Simulation summary

[dielectric-dependent range-separated hybrid r2SCAN] Nb_Mo–H_ad complex in free-standing monolayer 2H-MoSe₂ (remark: the same atoms are lower as another defect; such values missed their lab check): charge-state transition level (0/-1) referenced to the VBM = 2.12 eV, charge-state transition level (0/-1) under the CBM = 0.32 eV, defect level ε(0/-1) with respect to the vacuum level = -3.87 eV
[HSE06 hybrid DFT] monoclinic HfO2 (P21/c), interstitial Cr (remark: a lower state may be missing; less sure for a partly filled d or f shell; a charge may not be stable; the host's gap may be too narrow; this method missed its lab check): charge-state transition level (+1/0) referenced to the VBM = 5.11 eV, charge-state transition level (+1/0) under the CBM = 0.57 eV, charge-state transition level (0/-1) referenced to the VBM = 5.35 eV, charge-state transition level (0/-1) under the CBM = 0.33 eV
[DD-RSH-CAM] zinc-blende aluminum monophosphide, interstitial Cr (remark: a lower state may be missing; less sure for a partly filled d or f shell; this method missed its lab check): charge-state transition level (+2/+1) referenced to the VBM = 0.38 eV, charge-state transition level (+2/+1) under the CBM = 2.11 eV
[r2SCAN meta-GGA] monoclinic gallium sesquioxide, interstitial N, total spin moment of 2 μB in the +1 charge state and 1 μB in the 0 charge state, with a metastable structure in the +1 charge state (remark: this method missed its lab check): charge-state transition level (+1/0) referenced to the VBM = 1.33 eV, charge-state transition level (+1/0) under the CBM = 1.69 eV
[DD-r2SCAN] diamond cubic Si (Fd-3m), Pd on Si's site, in its lowest form at each charge (remark: the spin is unsure): charge-state transition level (0/-1) referenced to the VBM = 0.86 eV, pressure coefficient of ε(0/-1) − EV = 0 meV/GPa, pressure coefficient of the (0/-1) transition level relative to the conduction band, as depth below the CBM = -17 meV/GPa [observed: Si (Fd-3m): defect level above the valence band 0.34 eV (for Pd, acceptor)]
[DD-RSH-CAM] InAl7N8 (Cm), interstitial Ru, an ordered alloy (remark: a lower state may be missing; less sure for a partly filled d or f shell; this method missed its lab check): charge-state transition level (+3/+2) referenced to the VBM = 0.90 eV, charge-state transition level (+3/+2) under the CBM = 4.32 eV, charge-state transition level (+2/+1) referenced to the VBM = 3.67 eV, charge-state transition level (+2/+1) under the CBM = 1.55 eV
[rev-vdW-DF2] Li adsorbed on free-standing single-layer 2H-MoS₂ (remark: depends on the cell's size; a carrier spreads over the cell; such values missed their lab check): charge-state transition level (+1/0) referenced to the VBM = 1.34 eV, charge-state transition level (+1/0) under the CBM = 0.38 eV, defect level ε(+1/0) with respect to the vacuum level = -4.82 eV
[G0W0 from r2SCAN + r2SCAN relaxation energies] zinc-blende Ge₀.₅Si₀.₅ (#216), substitutional Pt on the Ge site (remark: spin-orbit coupling matters here, and is left out; less sure for a partly filled d or f shell; not converged with the cell's size; not checked against measurements): charge-state transition level (0/-1) referenced to the VBM = 0.72 eV
[HSE06 hybrid DFT] zinc-blende ZnSe (F-43m), Ge on Se's site (remark: a charge may not be stable; the host's gap may be too narrow): charge-state transition level (+2/+1) referenced to the VBM = 0.61 eV, charge-state transition level (+2/+1) under the CBM = 1.81 eV, charge-state transition level (+1/0) referenced to the VBM = 0.70 eV, charge-state transition level (+1/0) under the CBM = 1.72 eV
[r2SCAN with HSE06 band edges + a hydrogenic model with r2SCAN's band mass] ZnInGaO4 (R3m), interstitial Na (remark: a lower state may be missing; the host's gap may be too narrow): charge-state transition level (+1/0) referenced to the VBM = 3.00 eV, charge-state transition level (+1/0) under the CBM = 0.03 eV
[DD-r2SCAN] alpha-Al2O3 (R-3c), vacancy of O, net spin 1 μB at charge +1 and 0 μB at charge 0: charge-state transition level (+1/0) referenced to the VBM = 5.29 eV, charge-state transition level (+1/0) under the CBM = 4.85 eV
[r2SCAN with HSE06 band edges] rutile titanium(IV) oxide (#136), substitutional Au on the Ti site (remark: spin-orbit coupling matters here, and is left out; less sure for a partly filled d or f shell; a charge may not be stable; the host's gap is unsure): charge-state transition level (-1/-2) referenced to the VBM = 2.23 eV, charge-state transition level (-1/-2) under the CBM = 1.15 eV, charge-state transition level (-2/-3) referenced to the VBM = 2.44 eV, charge-state transition level (-2/-3) under the CBM = 0.94 eV
[DD-r2SCAN] hexagonal gallium mononitride, substitutional Fe on the Ga site, minimum-energy configuration at every charge state (remark: not checked against measurements): charge-state transition level (0/-1) referenced to the VBM = 3.12 eV, pressure coefficient of ε(0/-1) − EV = 13 meV/GPa, pressure coefficient of the (0/-1) transition level relative to the conduction band, as depth below the CBM = 25 meV/GPa [observed: GaN (P63mc): defect level below the conduction band 0.58 eV (for Fe, acceptor, Ga site, electron trap E3, DLTS)]
[r2SCAN+rVV10] monolayer puckered SnSe (free-standing) containing C_Se (remark: an unsure charge correction; such values missed their lab check): charge-state transition level (+2/0) referenced to the VBM = -0.16 eV, charge-state transition level (+2/0) under the CBM = 1.55 eV, defect level ε(+2/0) with respect to the vacuum level = -4.81 eV, charge-state transition level (0/-2) referenced to the VBM = 0.72 eV, charge-state transition level (0/-2) under the CBM = 0.66 eV, defect level ε(0/-2) with respect to the vacuum level = -3.93 eV
[PBEsol on r2SCAN geometries] extra Mo atom in organosilicate low-k glass (SiCOH) with one methyl group bonded to each Si, ground-state site in each structural model, averaged over models (remark: not checked against measurements; the glass is a bond-switching model): charge-state transition level (+2/+1) referenced to the VBM = 1.42 eV, charge-state transition level (+1/0) referenced to the VBM = 2.87 eV
[HSE06 hybrid DFT] monoclinic ordered Sc₀.₁₂₅Al₀.₈₇₅N (#8), substitutional Be on the Sc site, atomically ordered alloy (remark: the host's gap may be too narrow; not checked against measurements): charge-state transition level (0/-1) referenced to the VBM = 1.26 eV, charge-state transition level (0/-1) under the CBM = 4.12 eV